Simulation summary

Q: What does PBEsol give for Sn substituting for Ti (site 1 of 2) in Ti3C2O (C2/m) (1 in 18)?
A: The substitution energy is 6.00 eV.

Q: What does r2SCAN give for a Zn-for-Al substitution (ZnAl) in In3GaAl2N6 (C2, No. 5) (1 out of 8)?
A: The substitution energy is 4.49 eV.